First-principles data

| Crystal | Space group | Theory | Result |
|---|---|---|---|
| AgTe2Se3 | No. 71 | r2SCAN+rVV10 | bare Drude plasma energy 5.32 eV; minimum principal-axis bare plasma energy ħω_p,min 4.37 eV; energy of the lowest plasmon mode 6.56 eV; plasmonic figure of merit −ε′/ε″ at 633 nm 0.56; total solar absorptance of an opaque surface 25 %; VLT (10 nm film) 18 % |
| Ta2Mo9 | C2/m | r2SCAN | bare Drude plasma energy 6.60 eV; minimum principal-axis bare plasma energy ħω_p,min 6.39 eV; energy of the lowest plasmon mode 11.03 eV; plasmonic figure of merit −ε′/ε″ at 633 nm 0.05; total solar absorptance of an opaque surface 34 %; VLT (10 nm film) 15 % |
| Hf3TiC2As2 | No. 156 | r2SCAN | bare Drude plasma energy 4.23 eV; minimum principal-axis bare plasma energy ħω_p,min 2.31 eV; energy of the lowest plasmon mode 20.36 eV; total solar absorptance of an opaque surface 52 %; VLT (10 nm film) 31 %; hyperbolic bandwidth 0.37 eV |
| LaNi4Zn8 | No. 139 | r2SCAN | bare Drude plasma energy 4.61 eV; minimum principal-axis bare plasma energy ħω_p,min 3.42 eV; energy of the lowest plasmon mode 13.11 eV; plasmonic figure of merit −ε′/ε″ at 633 nm 0.16; total solar absorptance of an opaque surface 36 %; VLT (10 nm film) 26 % |
| ScCoGa2 | No. 62 | r2SCAN | bare Drude plasma energy 3.36 eV; minimum principal-axis bare plasma energy ħω_p,min 1.76 eV; energy of the lowest plasmon mode 14.88 eV; total solar absorptance of an opaque surface 45 %; VLT (10 nm film) 22 %; hyperbolic bandwidth 0.00 eV |
| Ca4ScAg5 | No. 123 | r2SCAN | bare Drude plasma energy 5.28 eV; minimum principal-axis bare plasma energy ħω_p,min 4.64 eV; energy of the lowest plasmon mode 10.41 eV; plasmonic figure of merit −ε′/ε″ at 633 nm 1.0; total solar absorptance of an opaque surface 31 %; VLT (10 nm film) 51 % |
| Ca2ScPt7As3 | I-4m2 | r2SCAN | bare Drude plasma energy 2.54 eV; minimum principal-axis bare plasma energy ħω_p,min 2.11 eV; energy of the lowest plasmon mode 13.63 eV; plasmonic figure of merit −ε′/ε″ at 633 nm 0.10; total solar absorptance of an opaque surface 44 %; VLT (10 nm film) 23 % |
| SrRh2Zn3 | No. 63 | r2SCAN | bare Drude plasma energy 3.22 eV; minimum principal-axis bare plasma energy ħω_p,min 2.75 eV; energy of the lowest plasmon mode 12.11 eV; plasmonic figure of merit −ε′/ε″ at 633 nm 0.28; total solar absorptance of an opaque surface 42 %; VLT (10 nm film) 33 % |
| MgTaRhIr | F-43m | r2SCAN | bare Drude plasma energy 4.51 eV; energy of the lowest plasmon mode 16.69 eV; total solar absorptance of an opaque surface 48 %; VLT (10 nm film) 30 %; average imaginary part of the interband relative permittivity (800–2500 nm) 27 |
| beta-nickel monoaluminide | - | r2SCAN | bare Drude plasma energy 7.29 eV; energy of the lowest plasmon mode 18.15 eV; total solar absorptance of an opaque surface 37 %; VLT (10 nm film) 43 %; average imaginary part of the interband relative permittivity (800–2500 nm) 2.4 |
| CeCoGe3 | No. 107 | r2SCAN | bare Drude plasma energy 2.35 eV; minimum principal-axis bare plasma energy ħω_p,min 2.11 eV; energy of the lowest plasmon mode 16.21 eV; total solar absorptance of an opaque surface 44 %; VLT (10 nm film) 17 %; hyperbolic bandwidth 0.00 eV |
| Ba2AuTe2F2 | No. 115 | r2SCAN+rVV10 | bare Drude plasma energy 2.33 eV; minimum principal-axis bare plasma energy ħω_p,min 0.41 eV; energy of the lowest plasmon mode 1.13 eV; spectral width of the transmission window above the plasmon 0.47 eV; total solar absorptance of an opaque surface 75 %; VLT (10 nm film) 84 % |
| SrRu4P3 | No. 123 | r2SCAN | bare Drude plasma energy 4.21 eV; minimum principal-axis bare plasma energy ħω_p,min 2.67 eV; energy of the lowest plasmon mode 18.92 eV; plasmonic figure of merit −ε′/ε″ at 633 nm 0.10; total solar absorptance of an opaque surface 46 %; VLT (10 nm film) 36 % |
| La3Co2Sn7 | No. 65 | r2SCAN | bare Drude plasma energy 3.07 eV; minimum principal-axis bare plasma energy ħω_p,min 1.96 eV; energy of the lowest plasmon mode 14.06 eV; total solar absorptance of an opaque surface 44 %; VLT (10 nm film) 21 %; hyperbolic bandwidth 0.00 eV |
| magnesium silicide (Mg2Si) | No. 62 | r2SCAN | bare Drude plasma energy 2.24 eV; minimum principal-axis bare plasma energy ħω_p,min 1.89 eV; energy of the lowest plasmon mode 13.92 eV; total solar absorptance of an opaque surface 47 %; VLT (10 nm film) 13 %; hyperbolic bandwidth 0.00 eV |
| SrLa2Co | No. 166 | r2SCAN | bare Drude plasma energy 2.87 eV; energy of the lowest plasmon mode 9.19 eV; plasmonic figure of merit −ε′/ε″ at 633 nm 0.37; total solar absorptance of an opaque surface 40 %; VLT (10 nm film) 32 %; hyperbolic bandwidth 0.00 eV |